First-principles data

With r2SCAN+U, we obtain for Cr₂MgO₇ (C2, No. 5) a volume of 13.8 Å³/atom.